Simulation summary

crystal & space group & method & remark & energy of mixing from PtNiGa and PtCoGa in the C2/m structure [meV/atom] \\
\hline
Pt$_{4}$Co$_{3}$NiGa$_{4}$ & P$\bar{1}$ & hybrid DFT (HSE06) & doubtful: it includes the strain energy of another functional's geometry & -9.461 \\